Computed values

Task: estimate the BEEF-vdW result for RbSnH2 (space group No. 5).
Answer: CBM effective mass 0.40 mₑ

Task: estimate the GGA-PBEsol result for In3Al2P2As3 (space group No. 160) (+1% biaxial strain parallel to (0001), zero out-of-plane strain).
Answer: E_strained − E_unstrained 2.412 meV atom⁻¹ and average in-plane stress (tensile positive) 1.520 GPa

Q: What does r²SCAN give for CaAuGaAl2 (space group I4mm)?
A: The c-axis resistivity scaling figure of merit (ρ0λ) is 14.23 10⁻¹⁶ Ω m².

Q: What does GGA-PBEsol give for Ru2Co (space group No. 194) (remark: without LO-TO splitting)?
A: The highest-frequency Γ mode without LO–TO splitting is 291 cm⁻¹.

Task: estimate the GGA-PBEsol result for Cs2SnCl2I2 (space group No. 139) (under biaxial strain of +0.8% in the (100) plane) (remark: without LO-TO splitting).
Answer: highest-frequency Γ mode without LO–TO splitting 112 cm⁻¹

Q: What does MS0 give for RbOsF6 (space group No. 148)?
A: The net spin moment is 0.38 Bohr magnetons per atom.

Task: estimate the r²SCAN+D3(BJ) result for RbBrF2 (space group P63/mmc).
Answer: mean atomic volume 26.5 Å³ per atom

Task: estimate the r²SCAN result for ZrMo2O8 (space group Pmn21) (+1% uniaxial strain along [001]).
Answer: E_strained − E_unstrained 0.482 meV atom⁻¹ and tension-positive uniaxial stress 0.851 GPa